First-principles data

crystal & system & theory & remark & Ga 2p chemical shift in binding energy, referenced to the average of all Ga sites in the defect-free film [eV] \\
\hline
amorphous form of InGaZnO$_4$ & Ga atom (with a share of the trapped electrons; neighbours O at 1.92, 1.93 and 1.96 Å; nearest metal Zn at 2.49 Å; 1.6 Å from the defect) at an O vacancy holding one H (charge -1; as H on metal; the missing O was bonded to 2 Ga and 1 Zn; nearest metals Ga at 1.6 Å, Zn at 1.6 Å, Ga at 1.9 Å, Zn at 3.6 Å and Ga at 3.8 Å) & r2SCAN ΔSCF & not checked against measurements; a learned potential made the glass; metals trap two of the electrons, and in HSE06 such forms are almost never as stable as charge +1; includes a lasting rearrangement of the glass; without the cell's charged background, about 0.2 eV higher per unit of positive charge & -0.44 \\